DFT results

When CsClF2 [Pnnm] is calculated with r2SCAN, the electron mass (along a) is 3.5 m_e, the electron mass (along c) is 5.3 m_e and the electron mass (along b) is 15 m_e.